RhTiP (P6̄2m)
functional: PBEsol
remark: without LO-TO splitting
highest Γ-point phonon frequency: 395 cm-1